First-principles data

HSE06@PBE run on Ga3Al4As7 (Cm, #8) finished: computed width of the largest electronic gap close to E_F = 1.500 eV, computed energy gap between occupied and unoccupied states = 1.500 eV
PBE run on PdNiAlBi (Pmn21, #31) finished: lowest ω_opt(Γ) (< 0 if imaginary) = 55.09 1/cm